Computed values

niobium pentachloride (P21/c)
functional: r²SCAN+rVV10
elastic modulus c46: 0.4 GPa

Ti4NbRh3 (P4/mmm)
functional: r2SCAN
remark: elastically unstable
elastic modulus c11: 197 GPa
elastic modulus c12: 224 GPa
elastic modulus c13: 132 GPa
elastic modulus c33: 270 GPa
elastic modulus c44: 61.9 GPa
elastic modulus c66: 64.0 GPa

Sr2Zn2Sn (C2/m)
functional: r2SCAN
elastic modulus c44: 31.8 GPa
elastic modulus c55: 21.8 GPa
elastic modulus c66: 27.1 GPa
elastic modulus c15: 0.3 GPa
elastic modulus c25: 1.0 GPa
elastic modulus c35: 6.5 GPa

LaNiAs2 (Cmcm)
functional: r2SCAN
elastic modulus c44: 28.4 GPa
elastic modulus c55: 27.1 GPa
elastic modulus c66: 65.9 GPa

RbNa5Be8O11 (P-1)
functional: r2SCAN
elastic modulus c11: 204 GPa
elastic modulus c12: 44.2 GPa
elastic modulus c13: 31.2 GPa
elastic modulus c22: 196 GPa
elastic modulus c23: 36.6 GPa
elastic modulus c33: 91.9 GPa

Sr2PdH4 (Pnma)
functional: r2SCAN
elastic modulus c44: 30.5 GPa
elastic modulus c55: 25.1 GPa
elastic modulus c66: 32.0 GPa

EuPd2Al3 (P6/mmm)
functional: r2SCAN
elastic modulus c11: 158 GPa
elastic modulus c12: 67.9 GPa
elastic modulus c13: 75.8 GPa
elastic modulus c33: 191 GPa
elastic modulus c44: 56.2 GPa

elpasolite Cs2NaScF6 (Fm-3m)
functional: r2SCAN
elastic modulus c11: 63.7 GPa
elastic modulus c12: 29.6 GPa
elastic modulus c44: 25.4 GPa

K2Cu3As4O12 (C2/m)
functional: r2SCAN
elastic modulus c44: 28.1 GPa
elastic modulus c55: 14.7 GPa
elastic modulus c66: 33.7 GPa
elastic modulus c15: -1.8 GPa
elastic modulus c25: 4.3 GPa
elastic modulus c35: 5.4 GPa

L12 scandium trialuminide
functional: r2SCAN
elastic modulus c11: 198 GPa
elastic modulus c12: 42.4 GPa
elastic modulus c44: 81.1 GPa

LaMg5Zn2 (Immm)
functional: r2SCAN
elastic modulus c44: 25.5 GPa
elastic modulus c55: 49.2 GPa
elastic modulus c66: 46.0 GPa

C23H28NO3P (P1)
functional: r²SCAN+rVV10
elastic modulus c11: 17.4 GPa
elastic modulus c12: 6.3 GPa
elastic modulus c13: 6.4 GPa
elastic modulus c22: 19.7 GPa
elastic modulus c23: 13.3 GPa
elastic modulus c33: 19.8 GPa

C14H11N3S2 (P-1)
functional: r²SCAN+rVV10
elastic modulus c24: 2.5 GPa
elastic modulus c25: 0.6 GPa
elastic modulus c26: 7.5 GPa
elastic modulus c34: 6.2 GPa
elastic modulus c35: -4.3 GPa
elastic modulus c36: 0.1 GPa

C8H8BF2LiN2O4 (P21/m)
functional: r²SCAN+rVV10
elastic modulus c11: 24.2 GPa
elastic modulus c12: 11.6 GPa
elastic modulus c13: 16.3 GPa
elastic modulus c22: 27.8 GPa
elastic modulus c23: 10.2 GPa
elastic modulus c33: 19.6 GPa

La3Ni2Zn2 (C2/m)
functional: r2SCAN
elastic modulus c11: 74.6 GPa
elastic modulus c12: 45.4 GPa
elastic modulus c13: 40.3 GPa
elastic modulus c22: 62.6 GPa
elastic modulus c23: 46.8 GPa
elastic modulus c33: 82.2 GPa

Na2Sm2Ti3O10 (I4/mmm)
functional: r2SCAN
elastic modulus c11: 296 GPa
elastic modulus c12: 63.5 GPa
elastic modulus c13: 88.8 GPa
elastic modulus c33: 182 GPa
elastic modulus c44: 44.7 GPa
elastic modulus c66: 88.8 GPa

BaPtP (P21/c)
functional: r²SCAN+rVV10
elastic modulus c44: 60.5 GPa
elastic modulus c55: 41.9 GPa
elastic modulus c66: 29.6 GPa
elastic modulus c15: -14.4 GPa
elastic modulus c25: -3.8 GPa
elastic modulus c35: -24.2 GPa

BaPtBiSb (Cmcm)
functional: r²SCAN+rVV10
elastic modulus c44: 18.4 GPa
elastic modulus c55: 26.9 GPa
elastic modulus c66: 25.5 GPa

LiMo2SbO8 (C2/c)
functional: r2SCAN
elastic modulus c46: 1.9 GPa

Ba6Ag2Zn (Fmmm)
functional: r²SCAN+rVV10
elastic modulus c11: 32.1 GPa
elastic modulus c12: 8.8 GPa
elastic modulus c13: 11.8 GPa
elastic modulus c22: 27.7 GPa
elastic modulus c23: 8.7 GPa
elastic modulus c33: 31.8 GPa

MgTi4Se8 (C2/m)
functional: r2SCAN
elastic modulus c46: -2.9 GPa

Pb2ZnFeO6 (R3)
functional: r²SCAN+U
elastic modulus c11: 252 GPa
elastic modulus c12: 129 GPa
elastic modulus c13: 81.2 GPa
elastic modulus c33: 154 GPa
elastic modulus c44: 41.1 GPa
elastic modulus c14: 11.1 GPa

monoclinic V6C5 (C2/m)
functional: r2SCAN
elastic modulus c44: 191 GPa
elastic modulus c55: 203 GPa
elastic modulus c66: 180 GPa
elastic modulus c15: -6.6 GPa
elastic modulus c25: 14.3 GPa
elastic modulus c35: 0.8 GPa

defect chalcopyrite zinc thiogallate
functional: r2SCAN
elastic modulus c11: 75.0 GPa
elastic modulus c12: 35.9 GPa
elastic modulus c13: 40.0 GPa
elastic modulus c33: 81.8 GPa
elastic modulus c44: 45.0 GPa
elastic modulus c66: 44.4 GPa

K2FeP2S6 (P21/c)
functional: r2SCAN
elastic modulus c44: 6.0 GPa
elastic modulus c55: 10.2 GPa
elastic modulus c66: 8.7 GPa
elastic modulus c15: -6.7 GPa
elastic modulus c25: -3.2 GPa
elastic modulus c35: -1.5 GPa

LaIrIn2 (Cmcm)
functional: r2SCAN
elastic modulus c11: 138 GPa
elastic modulus c12: 65.5 GPa
elastic modulus c13: 93.2 GPa
elastic modulus c22: 130 GPa
elastic modulus c23: 65.8 GPa
elastic modulus c33: 104 GPa

Sr4Pd5Zn3 (P-6m2)
functional: r2SCAN
elastic modulus c11: 106 GPa
elastic modulus c12: 65.5 GPa
elastic modulus c13: 37.0 GPa
elastic modulus c33: 58.6 GPa
elastic modulus c44: 24.6 GPa

CsSbO(OH)4 (P-1)
functional: r2SCAN
elastic modulus c44: 9.6 GPa
elastic modulus c55: 11.8 GPa
elastic modulus c66: 7.0 GPa
elastic modulus c14: -0.5 GPa
elastic modulus c15: 0.3 GPa
elastic modulus c16: 1.8 GPa

Ba2Pd6InGe (C2/m)
functional: r2SCAN
elastic modulus c44: 28.6 GPa
elastic modulus c55: 23.2 GPa
elastic modulus c66: 31.5 GPa
elastic modulus c15: -7.3 GPa
elastic modulus c25: -15.2 GPa
elastic modulus c35: -9.0 GPa

Ca8As5P (I-4)
functional: r²SCAN+rVV10
elastic modulus c11: 104 GPa
elastic modulus c12: 24.6 GPa
elastic modulus c13: 26.1 GPa
elastic modulus c33: 99.1 GPa
elastic modulus c44: 20.2 GPa
elastic modulus c66: 23.4 GPa

dellaite (Ca6Si3O11(OH)2)
functional: r2SCAN
elastic modulus c11: 169 GPa
elastic modulus c12: 46.5 GPa
elastic modulus c13: 67.5 GPa
elastic modulus c22: 154 GPa
elastic modulus c23: 59.1 GPa
elastic modulus c33: 174 GPa

SrAlH5 (Pbcm)
functional: r2SCAN
elastic modulus c11: 64.1 GPa
elastic modulus c12: 21.9 GPa
elastic modulus c13: 33.8 GPa
elastic modulus c22: 121 GPa
elastic modulus c23: 10.9 GPa
elastic modulus c33: 91.1 GPa